Computed values

According to DFT-LDA, Nb2 S1 Se7 W2 (Pm, monoclinic) (remark: doubtful) has a density of states within about 0.4 eV of the Fermi level of 0.368 states/eV per atom.

At the r2SCAN meta-GGA level, Ge(Bi) in Bi1 Ga1 In2 P2 (P3m1, trigonal) (1-in-4 replacement) shows a density of states within about 0.4 eV of the Fermi level of 0.103 states/eV per atom.

At the rev-vdW-DF2 level, Cr(Hf) in Hf1 S2 Se2 W1 (P3m1, trigonal) (1-in-4 replacement) shows a density of states within about 0.4 eV of the Fermi level of 0.207 states/eV per atom, a spin polarisation near the Fermi level of 13.94 %, a net spin moment of the cell of 2.256 μB and a largest spin moment on one atom of 2.076 μB.

According to r²SCAN+rVV10, W(Zr) (site 2 of 2) in Hf1 N4 Ti1 Zr2 (P2/m, monoclinic) (1-in-8 replacement) has a density of states within about 0.4 eV of the Fermi level of 0.347 states/eV per atom.

At the DFT (PBE) level, Bi(Sn) (site 2 of 2) in C2 Ge1 Si2 Sn1 (P3m1, trigonal) (16.7% Bi-doped) shows a density of states within about 0.4 eV of the Fermi level of 0.133 states/eV per atom.

According to PW91, Co1 Ir2 Pd1 Si8 (Cmmm, orthorhombic) has a density of states within about 0.4 eV of the Fermi level of 0.257 states/eV per atom.

According to DFT (PBE), a vanadium substitutional on W in Mo1 N3 Ta1 W1 (P3m1, trigonal) (1-in-4 replacement) has a density of states within about 0.4 eV of the Fermi level of 0.452 states/eV per atom.

At the DFT (PBEsol) level, C(B) in orthorhombic osmium diboride (Pmmn, orthorhombic) (12.5% C-doped) shows a density of states within about 0.4 eV of the Fermi level of 0.259 states/eV per atom.

At the optB88-vdW level, As(S) (site 2 of 3) in ordered SnS1.5Te0.5 (P3m1, trigonal) (1-in-12 replacement) shows a density of states within about 0.4 eV of the Fermi level of 0.344 states/eV per atom.

According to optB88-vdW, Nb2MoSi6 (C222) has a density of states within about 0.4 eV of the Fermi level of 0.317 states/eV per atom.

At the DFT (PBE) level, ordered PtSe1.25Te0.75 (P3m1, trigonal) shows a density of states within about 0.4 eV of the Fermi level of 0.334 states/eV per atom.

At the DFT (PBEsol) level, tetrapalladium sulfide (P-421c, tetragonal) shows a density of states within about 0.4 eV of the Fermi level of 0.573 states/eV per atom.

According to PBE+D3(BJ), Sb(Te) (site 4 of 4) in orthorhombic tungsten(IV) telluride (12.5% Sb-doped) has a density of states within about 0.4 eV of the Fermi level of 0.300 states/eV per atom.

At the DFT (PBEsol) level, P substituting for C (3-fold site) in MoSiC2 (P63mc) (25% P) shows a density of states within about 0.4 eV of the Fermi level of 0.512 states/eV per atom.

According to PBE+D3, Ga(Si) in Hg1 N2 Si1 (R3m, rhombohedral) (1-in-7 replacement) (remark: doubtful: the average over energy may be far from the value at the Fermi level itself, and can even change the other way) has a density of states within about 0.4 eV of the Fermi level of 0.193 states/eV per atom.

At the DFT (PBEsol) level, Ge(As) in As1 B1 Ga1 P1 (R3m, rhombohedral) (1-in-7 replacement) shows a density of states within about 0.4 eV of the Fermi level of 0.136 states/eV per atom.

At the DFT-LDA level, zirconium(III) chloride (P63/mcm, hexagonal) (remark: doubtful) shows a density of states within about 0.4 eV of the Fermi level of 0.272 states/eV per atom.

At the r2SCAN meta-GGA level, Au substituting for Fe in Ti2MnFe (P4/mmm) (under +1.5% of biaxial strain in the (001) plane, 1 in 8) (remark: doubtful) shows a density of states within about 0.4 eV of the Fermi level of 0.653 states/eV per atom, a spin polarisation near the Fermi level of -44.85 %, a net spin moment of the cell of 6.103 μB and a largest spin moment on one atom of 1.704 μB.

According to revPBE, Cu1 Rh1 (P-6m2, hexagonal) has a density of states within about 0.4 eV of the Fermi level of 1.230 states/eV per atom, a spin polarisation near the Fermi level of -12.94 % and a largest spin moment on one atom of 0.269 μB.

At the r²SCAN+rVV10 level, strontium iron arsenide (I4/mmm, tetragonal) (remark: doubtful) shows a density of states within about 0.4 eV of the Fermi level of 0.681 states/eV per atom.

According to DFT-LDA, Zr(In) in Ga1 In1 Sb3 Sc1 (I4mm, tetragonal) (1-in-5 replacement) has a density of states within about 0.4 eV of the Fermi level of 0.411 states/eV per atom.

At the rev-vdW-DF2 level, Mo1 S2 Te2 Ti1 (P3m1, trigonal) shows a density of states within about 0.4 eV of the Fermi level of 0.441 states/eV per atom.

According to revPBE, V2NbTe6 (C2/m) has a density of states within about 0.4 eV of the Fermi level of 0.527 states/eV per atom.

According to r2SCAN meta-GGA, Ti(Ta) (q = 0) (site 1 of 2) in C5 Nb1 Ta2 Ti2 (Cm, monoclinic) (simulation box of 30 atoms) has a density of states within about 0.4 eV of the Fermi level of 0.293 states/eV per atom.